Calculated properties

Compound	Symmetry	Case	Functional	Remark	Result
Sc3Al	Pm-3m	-	TPSS	-	average DOS within approximately ±0.2 eV of the Fermi level 1.419 states/eV per atom; average Fermi velocity 2.301 10⁵ m/s
MgPtRhIn	F-43m	-	rSCAN	-	average DOS within approximately ±0.2 eV of the Fermi level 0.524 states/eV per atom; average Fermi velocity 4.919 10⁵ m/s
ordered Si0.5Ge0.125Sn0.375	Cmm2	(001) in-plane biaxial strain of +3%	WC+SOC	-	average DOS within approximately ±0.2 eV of the Fermi level 0.047 states/eV per atom
V5Si	R-3m	in the Ti5Si lattice	DFT-PBEsol	doubtful: a control may not isolate what it is meant to, or may not be quite as described	average DOS within approximately ±0.2 eV of the Fermi level 1.330 states/eV per atom